DFT results

Crystal  Case  Theory  Remark  Result
amorphous 10:1:1 indium-gallium-zinc oxide  In atom (bonded to 5 O; 2.84 Å from the defect) at interstitial H (charge +1; as a hydroxyl; nearest metals In at 2.7 Å, In at 2.7 Å, In at 2.8 Å, In at 2.8 Å and In at 2.9 Å)  DFT-r2SCAN  not checked against measurements; a learned potential made the glass; without the cell's charged background, about 0.2 eV higher per unit of positive charge; with the core hole its sign may differ  In 1s binding energy shift in the initial-state approximation, relative to the In mean in the pristine film 0.54 eV; ΔEB(In 1s, initial state) with respect to the same site in the defect-free cell 0.19 eV
the gas-phase reaction GaF3(NHMe2) → GaF3 + HNMe2  -  PBE0-D3(BJ)  -  reactant Ga-N distance to the leaving group 2.028 Å; summed Wiberg-Mayer bond order to the departing ligand 0.45; inverse compliance constant of the breaking bond 150 N/m; Bader charge of the leaving ligand in the reactant 0.19 e; bond snapping energy (electronic, unrelaxed fragments) 217 kJ/mol
rutile TiO2 with 1 Si for Ti in 8 formula units  (001) film at +2% biaxial strain, space group C2, the ideal rutile cell's axes a ≤ b  DFT-PBEsol  not checked against measurements; functionals disagree on how polar it is; undoped rutile TiO2 comes out much too soft; includes local shifts around the defects  mean polar displacement Δ_Ti along a 0.002 Å; average polar displacement of Ti along b 0.002 Å; c component of the average Ti polar displacement 0.000 Å
amorphous 2:1:1 indium-gallium-zinc oxide  O atom (bonded to 2 In, 1 Ga and 1 Zn; 3.35 Å from the defect) at an O vacancy holding one H (charge +1; as H on metal; the missing O was bonded to 1 In, 1 Ga and 1 Zn; nearest metals Zn at 1.7 Å, In at 2.1 Å, Ga at 2.5 Å, Ga at 3.0 Å and Zn at 3.6 Å)  DFT-r2SCAN  such values missed their lab check; a learned potential made the glass; includes a lasting rearrangement of the glass  ¹⁷O C_Q -2.64 MHz; quadrupolar asymmetry 0.39
isolated neutral He–In atom pair  lowest state found, E(AB) − E(A) − E(B)  scalar-relativistic r²SCAN  not checked against measurements  potential energy of interaction with the atoms 0.3 Å apart 863.0 eV; potential energy of interaction with the atoms 0.35 Å apart 595.0 eV; potential energy of interaction with the atoms 0.4 Å apart 420.0 eV; potential energy of interaction with the atoms 0.45 Å apart 304.0 eV; potential energy of interaction with the atoms 0.5 Å apart 225.7 eV; potential energy of interaction with the atoms 0.6 Å apart 133.0 eV
Zn-substituted wurtzite BeO (8.33% cation-site substitution)  zero external stress, random alloy modelled by one Be44Zn4O48 SQS, no domain walls  DFT (LDA)  not checked against measurements  C11 423 GPa; C12 139 GPa; C13 106 GPa; C33 459 GPa; C44 127 GPa
AlCl adsorbate on Cu(111)  -  rev-vdW-DF2  this method missed its lab check on binding energies  adsorption free energy in the harmonic approximation at 200 °C and 10 Pa -0.98 eV; adsorption free energy in the harmonic approximation at 300 °C and 10 Pa -0.76 eV; adsorption free energy in the harmonic approximation at 400 °C and 10 Pa -0.53 eV
gaseous Ru(CO)(PH3)  name: carbonyl(phosphine)ruthenium  ωB97X-D3(BJ)  a ground state's spin is unsure  zero-point vibrational energy 0.954 eV; lowest harmonic frequency 34 1/cm; maximum harmonic wavenumber ν̃_max 2478 1/cm
SiH2CH2CHCH2* -> SiHCH2CHCH2* + H* on δ-Ni2Si(100) with Ni termination, in the b < a < c setting  -  harmonic transition-state theory on rev-vdW-DF2  this method missed its lab check on barriers  log10 of the rate constant of the forward reaction in s⁻¹ at 200 °C 9.4; log10 of the rate constant of the forward reaction in s⁻¹ at 300 °C 10.2; log10 of the rate constant of the forward reaction in s⁻¹ at 400 °C 10.8; base-10 logarithm of the per-site reverse rate constant in s⁻¹ at 300 °C and unit coverages 13.1
the reaction Ru(C2H5)* → Ru* + C2H5* on Ru(10-11)  -  harmonic transition-state theory on rev-vdW-DF2  this method missed its lab check on barriers; an earlier saddle may be higher  log10 of the rate constant of the forward reaction in s⁻¹ at 200 °C 6.6; log10 of the rate constant of the forward reaction in s⁻¹ at 300 °C 7.5; log10 of the rate constant of the forward reaction in s⁻¹ at 400 °C 8.2; base-10 logarithm of the per-site reverse rate constant in s⁻¹ at 300 °C and unit coverages 8.7
Heusler ScAu2In  -  r²SCAN + Boltzmann transport with electron-phonon scattering  this method missed its lab check on Hall coefficients for a constant mean free path; the phonons aren't converged  ordinary low-field Hall coefficient RH at 295 K (negative for electrons) 0.493 ×10⁻¹⁰ m³/C; lattice-scattering-limited Hall mobility at 295 K 2.1 cm²/Vs
NEt3 adsorbed on amorphous Si3N4 with 4.3 NH2 and 4.3 NH per nm²  adsorbed as the whole molecule, 0.86 per square nanometre  RPBE-D3//r²SCAN+rVV10  not checked against measurements; one small patch, and a learned potential made the glass; the surface is metastable, as it has a lower form  adsorption energy (negative if bound) -0.71 eV